Calculations on In5AlP4As2 in #156 with PET-MAD-S 1.6 (machine-learned potential) yield a volume per atom of 26 A^3/atom.